formula; symmetry; system; expt.; functional; result
CsSnSbSe3; R3m, No. 160; -; -; r²SCAN+rVV10; "calculated density 4.88 g/cm³; formation energy with respect to competing phases 84 meV atom⁻¹; cohesive energy per atom 3.17 eV atom⁻¹"
Th2Mn2Ge2C; C2/m, No. 12; -; -; r2SCAN meta-GGA; "calculated density 9.15 g/cm³; formation energy with respect to competing phases 17 meV atom⁻¹; cohesive energy per atom 5.42 eV atom⁻¹; density of states at the Fermi energy 0.37 per eV per atom"
Cu2HgSiS4; Pmn21, No. 31; -; density 5.218 g/cm³ (wurtz-stannite, 300 K, X-ray); r2SCAN meta-GGA; "calculated density 5.23 g/cm³; formation energy with respect to competing phases -2 meV atom⁻¹; cohesive energy per atom 3.59 eV atom⁻¹"
α-La2S3; -; no spin; "La2S3 (orthorhombic, Pnma): density 5 g/cm³; La2S3 (phase not stated): cohesive energy 683.6 kcal/mol"; DFT (PBE); "calculated density 4.92 g/cm³; cohesive energy per atom 5.74 eV atom⁻¹"
RbLiMoO4; R3c, No. 161; -; -; r2SCAN meta-GGA; "calculated density 3.19 g/cm³; formation energy with respect to competing phases 7 meV atom⁻¹; cohesive energy per atom 5.06 eV atom⁻¹"
K3SrFeO3; Cmcm, No. 63; -; -; r2SCAN meta-GGA; "calculated density 3.11 g/cm³; formation energy with respect to competing phases 74 meV atom⁻¹; cohesive energy per atom 3.82 eV atom⁻¹"
KNaNi2F6; Pmn21; -; -; r2SCAN meta-GGA; "calculated density 4.00 g/cm³; formation energy with respect to competing phases 24 meV atom⁻¹; cohesive energy per atom 4.24 eV atom⁻¹"
Ba2HfZrTe6; Pmc21, No. 26; -; -; r²SCAN+rVV10; "calculated density 6.51 g/cm³; formation energy with respect to competing phases 0 meV atom⁻¹; cohesive energy per atom 4.67 eV atom⁻¹"
NaCoF3; R-3c, No. 167; -; -; r²SCAN+U; "calculated density 3.84 g/cm³; formation energy with respect to competing phases 20 meV atom⁻¹"
BiB3O6; C2; -; density 4.9 g/cm³; r²SCAN+rVV10; "calculated density 5.17 g/cm³; formation energy with respect to competing phases 31 meV atom⁻¹; cohesive energy per atom 6.15 eV atom⁻¹"
RbNi3O6; P63/mcm; -; -; r²SCAN+rVV10; "calculated density 4.42 g/cm³; formation energy with respect to competing phases -17 meV atom⁻¹; cohesive energy per atom 4.49 eV atom⁻¹"
K2LiMnF6; C2/m, No. 12; -; -; r²SCAN+U; "calculated density 3.19 g/cm³; formation energy with respect to competing phases 17 meV atom⁻¹"